At the B3LYP level, Ca2N (R-3m) shows a C$_{33}$ of 54.7 GPa, a C$_{44}$ of 2.8 GPa and a C$_{66}$ of 37.7 GPa.
According to BLYP, AlB2-type hafnium diboride (P6/mmm) has a C$_{33}$ of 404 GPa, a C$_{44}$ of 223 GPa and a C$_{66}$ of 237 GPa.
At the vdW-DF-cx level, C54 titanium disilicide (Fddd) shows a C$_{33}$ of 413 GPa, a C$_{44}$ of 72.7 GPa and a C$_{66}$ of 119 GPa.
According to MS2, BaMn$_{2}$P$_{2}$ (I4/mmm) has a C$_{33}$ of 93.8 GPa, a C$_{44}$ of 32.3 GPa and a C$_{66}$ of 43.4 GPa.